Task: estimate the TASK result for C_O point defect close to the interface of amorphous Al2O3 on amorphous In3GaZn2O8 (0.3 Å into the a-Al2O3 from interface 1) (remark: one site in one model; a metastable level in HSE06; the same calculation in HSE06 missed its lab check).
Answer: E(-1/-2) − EV, with EV of amorphous In3GaZn2O8 0.70 eV

Task: estimate the TASK result for V_O + N near the interface of a-HfO2 on a-In3GaZn2O8 (6.4 Å into the a-In3GaZn2O8 from interface 1) (remark: one site in one model; a metastable level in HSE06; the glass itself may hold the carrier; includes a wider rearrangement of the stack; the same calculation in HSE06 missed its lab check).
Answer: E(+3/+2) − EV, with EV of amorphous In3GaZn2O8 0.57 eV